formula	symmetry	case	functional	result	measured
BaCu2Se2	#139	-	r²SCAN	shear modulus 22 GPa; modulus of elasticity 60 GPa	-
chalcopyrite AlCuS2	-	temperature: 900, carriers: electrons, doping: 19	r²SCAN	P-wave modulus (AMSET input) 140 GPa	-
chalcopyrite AgAlS2	-	-	r²SCAN	net spin moment 0.00 μ_B/atom	-
C2K2MgO6	#166	-	optB86b-vdW	crystallographic density Dx 2.80 g/cm3; energy above the convex hull of competing phases -11 meV atom⁻¹	density 2.671 g/cm³ (single crystal)
As4Cd2SiSn	#82	(100) slab	r2SCAN+rVV10	specific surface energy 0.85 J/m²	-
AlFe3Ga	#166	-	r2SCAN+DMFT at 600 K with a fixed double counting, paramagnetic, with an assumed rate for phonons	Seebeck coefficient S of the paramagnetic phase at T = 600 K from DMFT -6 μV/K	-
CaO5Sn2	#55	-	HSE	calculated minimum direct band gap 4.09 eV; calculated electronic band gap Eg with SOC included 3.97 eV; crystallographic density Dx 5.60 g/cm3; energy above the convex hull of competing phases 29 meV atom⁻¹	-
As3BiSi2Zn2	#5	-	HSE	atomic volume 23.6 Å³/atom	-
NiO4Te	#14	-	r2SCAN+U with independent particles and r2SCAN+U's gap	spread in the absorption edge across light polarizations 0.54 eV; ion-clamped dielectric constant within the independent-particle approximation (IPA) 4.68; α at λ = 589 nm 0.18 per μm; photovoltaic efficiency limit for an absorber thickness of 30 nm 2.75 %	-
Ga2GeSe	#122	-	phonons at Γ and the response to a field (r2SCAN+rVV10)	static relative permittivity supplied to AMSET 15.5; effective POP energy 27 meV	-
LiGaSn2Se6	Cc	-	HSEsol	static dielectric constant κ 9.4	-
AgGaSeTe	#24	-	DD-RSH-CAM with spin-orbit coupling	calculated band gap Eg 1.48 eV	-
LuP3Zn3	#194	-	HSE	ε_inf 10.61; lowest zone-centre optical mode frequency 7 1/cm; highest optical phonon frequency for q → 0 including the nonanalytic term 383 1/cm	-
Bi2Se5Te	#63	-	r2SCAN+D4	net spin moment 0.00 μ_B/atom	-
defect chalcopyrite HgIn2Te4	I-4	-	MPB, on r2SCAN+rVV10 with the gap of HSE06	shortest anomalous-dispersion wavelength λ_min of a waveguide 1151 nm	-
I3OSc2	#12	-	r2SCAN+rVV10	atomic volume 28.9 Å³/atom	-
LiYF4	I41/a	-	r²SCAN	net spin moment 0.00 μ_B/atom	-
CuFeNa2O4	#10	(20-1) slab	r2SCAN+U	specific surface energy 1.02 J/m²	-
NaSCN	Pnma	-	HSE	calculated band gap Eg 5.34 eV	-
Cs2Pt3Se4	#69	-	HSE	calculated minimum direct band gap 2.31 eV	-
Ag2Mg2TeO6	C2/m	-	r2SCAN with the gap of HSE06, with independent particles	film extinction coefficient at 365 nm 0.01; n_film(365 nm) 2.03	-
KLaSe4Si	#4	-	r²SCAN	crystallographic density Dx 4.15 g/cm3; energy above the convex hull of competing phases -45 meV atom⁻¹; cohesive energy 4.30 eV per atom	-
Ag2GeMnS4	#82	-	r2SCAN, with HSE06's ε∞	static dielectric constant κ 8.3	-
Li7NbO6	R3	-	HSE	static dielectric constant κ 14.2	-